First-principles data

[TPSS] CaMgCo2Si2 (P-3m1): net magnetic moment μ = 0.15 μB per atom
[r2SCAN meta-GGA] MnZrO3 (R3c), (0001) biaxial strain, ε = +1.5%: net magnetic moment μ = 0.00 μB per atom
[MS-B86bl] IrCo2PtAl4 (R-3m): net magnetic moment μ = 0.23 μB per atom
[HSE06 hybrid DFT] SnReS4 (C2/m): net magnetic moment μ = 0.49 μB per atom
[PBE0-1/3] Na3Mn2BiO6 (C2/m): net magnetic moment μ = 0.00 μB per atom
[DFT (PBEsol)] Pd3Pt2Fe3 (R-3m), at the lattice parameters of Co3Pt2Fe3: net magnetic moment μ = 1.23 μB per atom
[r2SCAN meta-GGA] LuCoGaO4 (Cm), at 6 GPa: net magnetic moment μ = 0.00 μB per atom
[WC] Mo3Co4Sn2 (P-3m1), +3.38% shear, axes [1-100] and [0001]: net magnetic moment μ = 0.65 μB per atom